compound	symmetry	case	method	remark	result
anatase TiO2	I41/amd	Cu on Ti's site, net spin 5 μB at charge +2 and 4 μB at charge +1	r2SCAN	the same atoms are lower as another defect; the host itself traps this carrier about as well; this method missed its lab check	(2+/+) defect level above the top of the valence band 0.06 eV; (2+/+) defect level below the bottom of the conduction band 2.46 eV
Al₄Sb₃As	P-43m, cubic	Pd_Al center, an ordered alloy	DD-RSH-CAM	spin-orbit coupling matters here, and is left out; less sure for a partly filled d or f shell	(+/0) defect level above the top of the valence band 0.24 eV; (+/0) defect level below the bottom of the conduction band 1.23 eV; (0/−) defect level above the top of the valence band 0.63 eV; (0/−) defect level below the bottom of the conduction band 0.84 eV
zirconium(IV) silicate (ZrSiO₄)	I4₁/amd, tetragonal	C_Zr center	DD-RSH-CAM	-	(2−/3−) defect level above the top of the valence band 6.68 eV; (2−/3−) defect level below the bottom of the conduction band 1.32 eV
wurtzite zinc monoxide	-	Te_O center, in its lowest form at each charge	HSE06	not checked against measurements	(+/0) defect level above the top of the valence band 0.88 eV; shift per unit pressure of the (+1/0) defect level measured from the valence band edge, ET − EV -5 meV/GPa; d(EC − ET)/dp, +1/0 level 21 meV/GPa
Pt adatom on free-standing monolayer GaSe	-	-	rev-vdW-DF2	the same atoms are lower as another defect; such values missed their lab check	(−/2−) defect level above the top of the valence band 2.43 eV; (−/2−) defect level below the bottom of the conduction band -0.57 eV; (-1/-2) transition level referenced to vacuum -3.59 eV
wurtzite AlN	P63mc	Sc on Al's site next to Sc on Al's site, in its lowest form at each charge	DD-r2SCAN	its two charges lie on unlike sites or axes; not checked against measurements	(0/−) defect level above the top of the valence band 5.75 eV; shift per unit pressure of the (0/-1) defect level measured from the valence band edge, ET − EV 17 meV/GPa; d(EC − ET)/dp, 0/-1 level 27 meV/GPa
tetragonal rutile tin(IV) oxide	-	Mg_Sn center, net spin 2 μB at charge 0 and 1 μB at charge -1	HSE06	-	(0/−) defect level above the top of the valence band 0.94 eV; (0/−) defect level below the bottom of the conduction band 1.92 eV
hafnium zirconate (HfZrO₄)	Pc, monoclinic	Si_Hf-V_O complex, on the O site with 2 Hf + 2 Zr neighbours at a mean 2.19 Å, net spin 1 μB at charge +1 and 0 μB at charge 0, in a metastable form at charge 0	r2SCAN	one charge is never the lowest (negative U); this method missed its lab check	(+/0) defect level above the top of the valence band 3.44 eV; (+/0) defect level below the bottom of the conduction band 1.03 eV